Simulation summary

crystal; symmetry; case; method; average outward displacement of the defect's nearest neighbors [Å]; maximum host-atom displacement [Å]
SnGe5Si8; Cm, #8; neutral missing Si atom (site 4 of 8), 42-atom cell; r2SCAN; -0.217; 0.401
Ra2Sn; Fm-3m, #225; neutral missing Ra atom, 24-atom cell; r2SCAN; 0.128; 0.282
Zr4GaSb; P4/mcc, #124; neutral missing Sb atom, 24-atom cell; r2SCAN; -0.049; 0.262
Ga4NP2Sb; Pmm2, #25; neutral missing Ga atom (next to 2 N), 32-atom cell; r2SCAN; 0.240; 0.483
Sn3GeO8; Cm, #8; neutral Ge-on-Sn antisite (site 3 of 3), 36-atom cell; HSE06; -0.123; 0.148
WCoNi2; I-4m2; neutral Ni-on-W antisite, 32-atom cell; r2SCAN; -0.022; 0.046
Ta3Ru4Cu; Pmmm, #47; neutral missing Ta atom (14-fold site), 32-atom cell; r2SCAN; -0.021; 0.131
ZrRuAl; P31m; neutral Al vacancy, 27-atom cell; r2SCAN; 0.007; 0.136